{"formula": "Sr2Ni3PdAs4", "sg": "P-4m2", "xc": "r²SCAN", "wavelength (dip in reflectance) [nm]": 440, "reflectance (dip in reflectance) [%]": 25}
{"formula": "ordered AuGa1.5Al0.5", "sg": "P-4m2", "xc": "r²SCAN", "wavelength (dip in reflectance) [nm]": 580, "reflectance (dip in reflectance) [%]": 49}
{"formula": "La8Ir3AuTe4", "sg": "R-3m", "xc": "r²SCAN+rVV10", "wavelength (dip in reflectance) [nm]": 720, "reflectance (dip in reflectance) [%]": 23}
{"formula": "Sc2PdGa3", "sg": "Fmmm", "xc": "r²SCAN", "wavelength (dip in reflectance) [nm]": 480, "reflectance (dip in reflectance) [%]": 45}